Computed values

We ran DFT (PBEsol) on LuBiO$_2$ (R-3m) and found that its density of states within about 0.2 eV of the Fermi energy is 0.131 states/eV per atom.